Q: What does r2SCAN+rVV10 give for CuAl3PN5(011) surface [C222_1]?
A: The valence band maximum below the vacuum level is 4.49 eV.

Q: What does r2SCAN+rVV10 give for Na8Ag3Cd [P422]?
A: The rigidity modulus is 9 GPa and the elastic modulus is 23 GPa.